1. Mg3Sb2 in Fdd2: r²SCAN+rVV10 shifted to the HSE06 gap calculated onset energy in excess of the band gap Eg 0.64 eV, direct absorption edge (α = 10 μm⁻¹) 2.07 eV, α at 589 nm (direct transitions only) 11 per μm, η_max of an ideal 0.5 μm thick solar cell (direct transitions only) 13.5 %
2. (NH4)2MoCl6 in C2/m: r²SCAN+U+rVV10 shifted to the HSE06 gap calculated onset energy in excess of the band gap Eg 0.78 eV, direct absorption edge (α = 10 μm⁻¹) 2.49 eV, α at 589 nm (direct transitions only) 0.39 per μm, η_max of an ideal 0.5 μm thick solar cell (direct transitions only) 12.7 %
3. orthorhombic Ga₃Te₃I in Pnma: r²SCAN+rVV10 shifted to the HSE06 gap calculated onset energy in excess of the band gap Eg 0.36 eV, direct absorption edge (α = 10 μm⁻¹) 3.04 eV, α at 589 nm (direct transitions only) 0.00 per μm, η_max of an ideal 0.5 μm thick solar cell (direct transitions only) 13.4 %
4. rhombohedral NpY₃Na₄Se₈ in R3̄m: r²SCAN+rVV10 shifted to the HSE06 gap calculated onset energy in excess of the band gap Eg 0.07 eV, direct absorption edge (α = 10 μm⁻¹) 2.91 eV, α at 589 nm (direct transitions only) 1.9 per μm, η_max of an ideal 0.5 μm thick solar cell (direct transitions only) 21.2 %